Computed values

r2SCAN meta-GGA gives ordered Mo₂.₅W₀.₅Al₄ (space group No. 38) an average distance from Mo to its 14 nearest neighbors of 2.876 Å.